1. Ti5Ta2Nb2 [P-1]: DFT-r2SCAN mean Bader charge (Ti) 0.60 e, mean Bader charge (Ta) -0.88 e, mean Bader charge (Nb) -0.63 e
2. tetragonal Sr₅ZrTi₄O₁₅ [P4/mmm, No. 123]: DFT-r2SCAN mean Bader charge (Sr) 1.63 e, mean Bader charge (Zr) 2.65 e, mean Bader charge (Ti) 2.34 e, mean Bader charge (O) -1.35 e
3. KNaTl2O2 [Cm]: DFT-r2SCAN mean Bader charge (K) 0.79 e, mean Bader charge (Na) 0.87 e, mean Bader charge (Tl) 0.46 e, mean Bader charge (O) -1.28 e
4. AuGeBi [C2]: r²SCAN+rVV10 mean Bader charge (Au) -0.53 e, mean Bader charge (Ge) 0.27 e, mean Bader charge (Bi) 0.26 e
5. orthorhombic Ca₃Al₂P₄ [Pnnm, No. 58]: DFT-r2SCAN mean Bader charge (Ca) 1.45 e, mean Bader charge (Al) 2.13 e, mean Bader charge (P) -2.15 e
6. triclinic KAu₂PuBr₈ [P-1, No. 2]: r²SCAN+rVV10 mean Bader charge (K) 0.84 e, mean Bader charge (Au) 0.31 e, mean Bader charge (Pu) 2.05 e, mean Bader charge (Br) -0.44 e
7. orthorhombic La₈CoNiIr₂ [Cmmm, No. 65]: DFT-r2SCAN mean Bader charge (La) 1.02 e, mean Bader charge (Co) -1.84 e, mean Bader charge (Ni) -1.79 e, mean Bader charge (Ir) -2.25 e
8. CuNiSe3 [C2/m]: DFT-r2SCAN mean Bader charge (Cu) 0.43 e, mean Bader charge (Ni) 0.50 e, mean Bader charge (Se) -0.31 e
9. triclinic AgMgPO₄ [P-1, No. 2]: DFT-r2SCAN mean Bader charge (Ag) 0.69 e, mean Bader charge (Mg) 1.78 e, mean Bader charge (P) 3.88 e, mean Bader charge (O) -1.59 e
10. Hf2CoAl3 [P63/mmc]: DFT-r2SCAN mean Bader charge (Hf) 1.08 e, mean Bader charge (Co) -2.33 e, mean Bader charge (Al) 0.06 e
11. Na3Ac2UTe6 [C2/m]: r²SCAN+rVV10 mean Bader charge (Na) 0.86 e, mean Bader charge (Ac) 1.90 e, mean Bader charge (U) 1.73 e, mean Bader charge (Te) -1.35 e
12. RbCuPdF5 [Pnma]: r²SCAN+U mean Bader charge (Rb) 0.92 e, mean Bader charge (Cu) 1.45 e, mean Bader charge (Pd) 1.11 e, mean Bader charge (F) -0.70 e